Q: What does r²SCAN + Landauer transport give for P solute at the fcc Rh Σ5 (001) twist boundary (interstitial, 2.77 solute atoms per nm²) (remark: this method missed its lab check on pure metals' clean boundaries; the solute changed the boundary's structure; the functionals differ widely on the added resistance; may not be converged)?
A: The ΔRA relative to the clean boundary is 0.048 fΩ m², the areal resistance is 0.446 fΩ m², the electron reflection coefficient R (mean) is 51.5 % and the Landauer conductance per unit cross-sectional area is 1.154 ×10¹⁵ S/m².